First-principles data

## MgPtIn (Pnma, orthorhombic)
RPBE results
remark: −0.29 eV and −0.34 eV on other faces
hydrogen adsorption energy calculated with the RPBE functional: 0.04 eV

## Bi12In20TeSe47 (P1, triclinic)
HSEsol results
theoretical direct gap Eg^dir: 1.82 eV
theoretical fundamental gap including spin–orbit effects: 1.38 eV
D_calc: 6.26 g/cm^3
signed distance to the hull of all other phases (positive above): 87 meV/atom

## Hf2S3 (C2/m, monoclinic), helium interstitial
DFT (LDA) results
binding energy for single-He insertion: -0.38 eV
volume occupied by a single inserted He atom: 4.6 Å3
change in total magnetization of the cell upon insertion of one He atom: 0.00 μ_B

## ThAu2 (11-22) (P6/mmm, hexagonal)
r2SCAN+rVV10 results
E_vac − EF: 3.5 eV

## Ta6W (14-50) (R-3, rhombohedral)
DFT-PBEsol results
E_vac − EF: 4.8 eV

## HfGeO4 (I41/a), Ga on Ge's site
the study of a defect (r2SCAN, against HSE06's band edges, with one trapped carrier's self-interaction removed) results
defect formation energy at mid-gap under the most favorable growth conditions: -0.26 eV

## Ni5GeO4(BO3)2 (1 0 0) (Pmc2_1, orthorhombic)
r2SCAN+U results
surface formation energy: 1.1 J/m²

## Co6C13O12S2 (Cc, monoclinic)
r2SCAN+rVV10 results
D_calc: 2.55 g/cm^3
signed distance to the hull of all other phases (positive above): 365 meV/atom
cohesive energy of the solid: 5.73 eV per atom

## Li2AgSn (1 1 0) (F-43m, cubic)
DFT (r2SCAN) results
r2SCAN energy change on adsorption of CO2 without dissociation: -1.58 eV

## TlCu4S3 (1 0 2) (P4/mmm, tetragonal)
DFT-PBEsol results
E_vac − EF: 4.9 eV

## AgAlTe2 (I-42d)
the study of doping limits (r2SCAN, against HSE06's band edges) results
n-type doping limit below the CBM: 0.92 eV
p-type doping limit above the VBM: -0.22 eV
minimum of the electron and hole doping limits: -0.22 eV

## Mg4Hg11CoS16 (I-42m), (111) surface
r2SCAN+rVV10 results
remark: may be polar
surface formation energy: 0.7 J/m²

## Sc3Bi2Te (C2/m)
the RPA on formation and cohesion (on r2SCAN's orbitals) results
RPA formation energy: -0.97 eV per atom
RPA atomization energy per atom: 4.14 eV per atom

## Nb3Mo7 (C2/m, monoclinic)
r2SCAN+rVV10 results
compression modulus: 248 GPa

## AgInTeSe (2 0 -1) (Cc, monoclinic)
r2SCAN+rVV10 results
surface formation energy: 0.4 J/m²

## MoRh16Pt7 (2 0 1) (Cm, monoclinic)
DFT (r2SCAN) results
surface formation energy: 2.5 J/m²

## Cs2Rb4O (I4/mmm)
DFT (r2SCAN) results
D_calc: 1.94 g/cm^3
signed distance to the hull of all other phases (positive above): 52 meV/atom
cohesive energy of the solid: 1.47 eV per atom
density of states at the Fermi level: 0.55 per eV per atom

## La3YO6 (1 1 0) (Ia-3, cubic)
DFT (r2SCAN) results
surface formation energy: 1.0 J/m²

## Cs8K8Pb15RuCl48 (P-1, triclinic)
r2SCAN+rVV10 results
ΔHf: -1.8 eV per atom

## Zr7IrO16 (P1, triclinic)
DFT (r2SCAN) results
remark: the magnetic order is undecided
max. atomic moment: 0.48 μ_B
magnetic polarization J: 0.04 T
E(lowest non-FM order) − E(FM): 0.0 meV per magnetic atom

## NbAu3 (Pmmn), (201) surface
DFT (r2SCAN) results
surface formation energy: 1.2 J/m²

## ZnTiNb2O8 (C2/c)
hybrid DFT (HSE06) results
theoretical energy gap: 4.6 eV

## CdZn4TeSe4 (I-4m2, tetragonal)
r2SCAN+rVV10 results
crystal elongation from the Wulff construction: 1
Wulff shape flatness: 1.02
percentage of total facet area from the dominant form in the equilibrium morphology: 68 %
average surface energy of the equilibrium crystal shape: 0.49 J/m²
ΔEf (5 nm particle): -0.631 eV per atom
equilibrium morphology sphericity: 0.91

## LuHfRu2 (Fm-3m)
DFT (r2SCAN) results
ΔHf: -0.7 eV per atom